Computed values

Task: estimate the rev-vdW-DF2 result for Al(CH₃)₂_ad on the RhAl(110) facet terminated by both Al and Rh and already bearing CH₂CHCH₂ at a surface density of 3.0 nm⁻² (slab cell with a surface area of 1.01 nm²).
Answer: net Bader charge of the adsorbate 0.48 e, Δφ on adsorption 0.31 eV and highest adsorbate normal-mode frequency (harmonic approximation) 3032 1/cm

Q: What does rev-vdW-DF2 give for single F atom on RuSi (CsCl type) (110) terminated by both Ru and Si, with 3.1 preadsorbed Cl per nm² (slab cell with a surface area of 0.97 nm²)?
A: The net Bader charge of the adsorbate is -0.86 e, the Δφ on adsorption is 0.19 eV and the highest adsorbate normal-mode frequency (harmonic approximation) is 600 1/cm.